We ran revTPSS on Pb4CdSe5 (#139) and found that its directional harmonic mean hole mass ⟨1/mh*⟩⁻¹ is 0.237 mₑ and its median of the optical transition energies is 2.666 eV.
When InGaS3 (#169) (at 3 GPa) is calculated with r2SCAN (remark: doubtful: two programs disagree under PBEsol), the directional harmonic mean hole mass ⟨1/mh*⟩⁻¹ is 2.024 mₑ.